Computed values

## a shorted capacitor of tetragonal (P4mm) BaTiO3 (001) between TiC(001) electrodes, 16 cation planes thick, ending in TiO2 below and BaO above, rock-salt TiC strained to fit the film, abrupt single-domain model, polarized away from the top interface, at the interface that the polarization points away from
r2SCAN+rVV10 results
remark: not checked against measurements; the electrode is strained by up to 8.2%
surface density of contacts between the film's Ba and the electrode's C: 25.4 per nm²
shortest distance from a film barium atom to an electrode carbon atom: 3.40 Å
average Ba(film)–C(electrode) bond length: 3.40 Å